First-principles data

HgMn4PaS8 (R3m) by r2SCAN meta-GGA → n(Hg 5d) per atom summed over filled states 9.9, E_F-referenced center of mass of the occupied Hg 5d partial DOS -7.15 eV, n(Mn 3d) per atom summed over filled states 5.3, E_F-referenced center of mass of the occupied Mn 3d partial DOS -3.09 eV, n(Pa 6d) per atom summed over filled states 2.7, n(Pa 5f) per atom summed over filled states 1.7
BaRhIrSi2 (I-4m2, tetragonal) by r2SCAN meta-GGA → n(Ba 5p) per atom summed over filled states 6.0, E_F-referenced center of mass of the occupied Ba 5p partial DOS -13.71 eV, n(Rh 4d) per atom summed over filled states 8.4, E_F-referenced center of mass of the occupied Rh 4d partial DOS -3.39 eV, n(Ir 5d) per atom summed over filled states 8.2, E_F-referenced center of mass of the occupied Ir 5d partial DOS -3.62 eV
LaGaIrO6 (P-31c) by r2SCAN meta-GGA → n(La 5d) per atom summed over filled states 1.0, occupied La 5d band centre relative to the VBM -3.34 eV, n(La 4f) per atom summed over filled states 0.2, occupied La 4f band centre relative to the VBM -2.21 eV, n(Ga 4s) per atom summed over filled states 0.5, occupied Ga 4s band centre relative to the VBM -5.80 eV
CuFeIrO6 (C2/c, monoclinic) by r2SCAN+U → n(O 2p) per atom summed over filled states 4.9, occupied O 2p band centre relative to the VBM -3.59 eV
UPtIn (P-62m) by r2SCAN meta-GGA → n(U 6d) per atom summed over filled states 2.6, E_F-referenced center of mass of the occupied U 6d partial DOS -2.89 eV, n(U 5f) per atom summed over filled states 3.0, E_F-referenced center of mass of the occupied U 5f partial DOS -0.58 eV, n(Pt 5d) per atom summed over filled states 8.8, E_F-referenced center of mass of the occupied Pt 5d partial DOS -3.80 eV
Y2Pt4InGa3 (P-4m2, tetragonal) by r2SCAN meta-GGA → n(In 5p) per atom summed over filled states 2.2, E_F-referenced center of mass of the occupied In 5p partial DOS -3.85 eV, n(Ga 4s) per atom summed over filled states 1.2, E_F-referenced center of mass of the occupied Ga 4s partial DOS -7.15 eV, n(Ga 4p) per atom summed over filled states 2.3, E_F-referenced center of mass of the occupied Ga 4p partial DOS -3.61 eV
CdBiSb (P-1, triclinic) by r2SCAN+rVV10 → n(Sb 5s) per atom summed over filled states 1.8, E_F-referenced center of mass of the occupied Sb 5s partial DOS -8.96 eV, n(Sb 5p) per atom summed over filled states 3.6, E_F-referenced center of mass of the occupied Sb 5p partial DOS -2.56 eV
La7ZnCl12 (R-3, rhombohedral) by r2SCAN+rVV10 → n(La 5d) per atom summed over filled states 1.9, occupied La 5d band centre relative to the VBM -2.91 eV, n(La 4f) per atom summed over filled states 0.2, occupied La 4f band centre relative to the VBM -2.84 eV, n(Zn 3d) per atom summed over filled states 9.9, occupied Zn 3d band centre relative to the VBM -6.73 eV
Sr2CuZn4Si3 (P-4m2, tetragonal) by r2SCAN meta-GGA → n(Cu 3d) per atom summed over filled states 9.8, E_F-referenced center of mass of the occupied Cu 3d partial DOS -2.91 eV, n(Zn 3d) per atom summed over filled states 10, E_F-referenced center of mass of the occupied Zn 3d partial DOS -7.65 eV, n(Si 3p) per atom summed over filled states 4.0, E_F-referenced center of mass of the occupied Si 3p partial DOS -2.78 eV
Rb3MnSc3S8 (R-3m, rhombohedral) by r2SCAN+rVV10 → n(Rb 4p) per atom summed over filled states 6.0, occupied Rb 4p band centre relative to the VBM -10.73 eV, n(Mn 3d) per atom summed over filled states 5.3, occupied Mn 3d band centre relative to the VBM -3.32 eV, n(Sc 3d) per atom summed over filled states 1.6, n(S 3p) per atom summed over filled states 4.9
HfTiAs2 (P6_3mc, hexagonal) by r2SCAN meta-GGA → n(Hf 5d) per atom summed over filled states 3.1, n(Ti 3d) per atom summed over filled states 2.9, E_F-referenced center of mass of the occupied Ti 3d partial DOS -2.50 eV, n(As 4s) per atom summed over filled states 1.5, E_F-referenced center of mass of the occupied As 4s partial DOS -11.88 eV, n(As 4p) per atom summed over filled states 3.8
Sr2MgWO6 (P21/c) by r2SCAN meta-GGA → n(W 5d) per atom summed over filled states 3.1, occupied W 5d band centre relative to the VBM -4.14 eV, n(O 2p) per atom summed over filled states 5.1, occupied O 2p band centre relative to the VBM -2.05 eV
ScIrZn (Cmcm, orthorhombic) by r2SCAN meta-GGA → n(Sc 3d) per atom summed over filled states 1.9, E_F-referenced center of mass of the occupied Sc 3d partial DOS -2.17 eV, n(Ir 5d) per atom summed over filled states 8.4, E_F-referenced center of mass of the occupied Ir 5d partial DOS -2.54 eV, n(Zn 3d) per atom summed over filled states 9.9, E_F-referenced center of mass of the occupied Zn 3d partial DOS -7.39 eV
Cs3PrEr2Te6 (C2/m, monoclinic) by r2SCAN+rVV10 → n(Te 5p) per atom summed over filled states 4.8, occupied Te 5p band centre relative to the VBM -1.61 eV
YAgTe2 (P2_1/c, monoclinic) by r2SCAN+rVV10 → n(Ag 4d) per atom summed over filled states 9.9, occupied Ag 4d band centre relative to the VBM -4.10 eV, n(Y 4d) per atom summed over filled states 1.9, n(Te 5s) per atom summed over filled states 1.7, occupied Te 5s band centre relative to the VBM -10.96 eV, n(Te 5p) per atom summed over filled states 4.7
Hf4Ta2Ga3C3 (C2/c) by r2SCAN meta-GGA → n(Ga 4p) per atom summed over filled states 2.2, E_F-referenced center of mass of the occupied Ga 4p partial DOS -2.74 eV, n(C 2p) per atom summed over filled states 3.3, E_F-referenced center of mass of the occupied C 2p partial DOS -4.15 eV
Ba2YTaO6 (C2/m) by r2SCAN meta-GGA → n(Ba 5p) per atom summed over filled states 5.9, occupied Ba 5p band centre relative to the VBM -10.63 eV, n(Y 4d) per atom summed over filled states 1.3, occupied Y 4d band centre relative to the VBM -2.32 eV, n(Ta 5d) per atom summed over filled states 2.4, occupied Ta 5d band centre relative to the VBM -3.10 eV
Zn4Ga2Al3 (P3m1, trigonal) by r2SCAN meta-GGA → n(Zn 3d) per atom summed over filled states 10, E_F-referenced center of mass of the occupied Zn 3d partial DOS -7.86 eV, n(Ga 4s) per atom summed over filled states 1.3, E_F-referenced center of mass of the occupied Ga 4s partial DOS -5.57 eV, n(Ga 4p) per atom summed over filled states 2.1, E_F-referenced center of mass of the occupied Ga 4p partial DOS -4.49 eV
Zr2Mn3Ru (P6_3/mmc, hexagonal) by r2SCAN meta-GGA → n(Zr 4d) per atom summed over filled states 3.1, E_F-referenced center of mass of the occupied Zr 4d partial DOS -1.91 eV, n(Mn 3d) per atom summed over filled states 5.6, E_F-referenced center of mass of the occupied Mn 3d partial DOS -2.78 eV, n(Ru 4d) per atom summed over filled states 7.5, E_F-referenced center of mass of the occupied Ru 4d partial DOS -2.54 eV
Mg5Ni6Ge (Immm, orthorhombic) by r2SCAN meta-GGA → n(Ni 3d) per atom summed over filled states 9.1, E_F-referenced center of mass of the occupied Ni 3d partial DOS -1.79 eV, n(Ge 4s) per atom summed over filled states 1.5, E_F-referenced center of mass of the occupied Ge 4s partial DOS -9.71 eV, n(Ge 4p) per atom summed over filled states 3.6, E_F-referenced center of mass of the occupied Ge 4p partial DOS -4.31 eV
Ni2RuZnN (P4/mmm) by r2SCAN meta-GGA → n(Ni 3d) per atom summed over filled states 8.8, E_F-referenced center of mass of the occupied Ni 3d partial DOS -2.06 eV, n(Ru 4d) per atom summed over filled states 7.3, E_F-referenced center of mass of the occupied Ru 4d partial DOS -2.98 eV, n(Zn 3d) per atom summed over filled states 10, E_F-referenced center of mass of the occupied Zn 3d partial DOS -7.39 eV
RbRh5S8 (C2/m) by r2SCAN meta-GGA → n(Rb 4p) per atom summed over filled states 6.0, occupied Rb 4p band centre relative to the VBM -11.55 eV, n(Rh 4d) per atom summed over filled states 7.8, occupied Rh 4d band centre relative to the VBM -2.79 eV, n(S 3p) per atom summed over filled states 4.4, occupied S 3p band centre relative to the VBM -3.82 eV
Cu(H3PO4)2(H2PO4)2 (P-1) by r2SCAN+U+rVV10 → n(O 2p) per atom summed over filled states 5.0, occupied O 2p band centre relative to the VBM -3.20 eV
C13H8Br3NO (P-1, triclinic) by r2SCAN+rVV10 → n(C 2p) per atom summed over filled states 2.7, occupied C 2p band centre relative to the VBM -5.14 eV, n(H 1s) per atom summed over filled states 0.6, occupied H 1s band centre relative to the VBM -6.32 eV, n(O 2p) per atom summed over filled states 4.6, occupied O 2p band centre relative to the VBM -5.04 eV
La3Pt8Sn3 (C2/m, monoclinic) by r2SCAN meta-GGA → n(Sn 5s) per atom summed over filled states 1.4, E_F-referenced center of mass of the occupied Sn 5s partial DOS -8.20 eV, n(Sn 5p) per atom summed over filled states 2.7, E_F-referenced center of mass of the occupied Sn 5p partial DOS -3.82 eV
Fe2MnSi (P4/mmm, tetragonal) by r2SCAN meta-GGA → n(Fe 3d) per atom summed over filled states 6.8, E_F-referenced center of mass of the occupied Fe 3d partial DOS -2.57 eV, n(Mn 3d) per atom summed over filled states 5.9, E_F-referenced center of mass of the occupied Mn 3d partial DOS -2.26 eV, n(Si 3p) per atom summed over filled states 3.2, E_F-referenced center of mass of the occupied Si 3p partial DOS -4.56 eV
TaW2Se4S2 (R3m, rhombohedral) by r2SCAN+rVV10 → n(Ta 5d) per atom summed over filled states 3.8, n(W 5d) per atom summed over filled states 5.0, E_F-referenced center of mass of the occupied W 5d partial DOS -2.97 eV, n(Se 4p) per atom summed over filled states 4.2, E_F-referenced center of mass of the occupied Se 4p partial DOS -3.51 eV, n(S 3p) per atom summed over filled states 4.4
Hf2Ni2Pd2InAl (P-4m2, tetragonal) by r2SCAN meta-GGA → n(Hf 5d) per atom summed over filled states 3.0, E_F-referenced center of mass of the occupied Hf 5d partial DOS -2.96 eV, n(Ni 3d) per atom summed over filled states 8.9, E_F-referenced center of mass of the occupied Ni 3d partial DOS -1.94 eV, n(Pd 4d) per atom summed over filled states 9.2, E_F-referenced center of mass of the occupied Pd 4d partial DOS -4.09 eV
FeTiSbO6 (P-31c, trigonal) by r2SCAN+U → n(Sb 5p) per atom summed over filled states 1.0, occupied Sb 5p band centre relative to the VBM -4.63 eV, n(O 2p) per atom summed over filled states 5.0, occupied O 2p band centre relative to the VBM -2.47 eV
TiW (P21/m) by r2SCAN meta-GGA → n(Ti 3d) per atom summed over filled states 2.9, E_F-referenced center of mass of the occupied Ti 3d partial DOS -1.39 eV, n(W 5d) per atom summed over filled states 5.1, E_F-referenced center of mass of the occupied W 5d partial DOS -2.16 eV
Cs2TcF7 (C2/c, monoclinic) by r2SCAN meta-GGA → n(Cs 5p) per atom summed over filled states 6.0, occupied Cs 5p band centre relative to the VBM -6.26 eV, n(Tc 4d) per atom summed over filled states 4.2, occupied Tc 4d band centre relative to the VBM -4.33 eV, n(F 2p) per atom summed over filled states 5.6, occupied F 2p band centre relative to the VBM -3.56 eV
potassium amidosulfonate (Pbcm, orthorhombic) by r2SCAN meta-GGA → n(K 3p) per atom summed over filled states 6.0, occupied K 3p band centre relative to the VBM -10.99 eV, n(N 2p) per atom summed over filled states 4.3, occupied N 2p band centre relative to the VBM -4.07 eV, n(H 1s) per atom summed over filled states 0.5, occupied H 1s band centre relative to the VBM -6.75 eV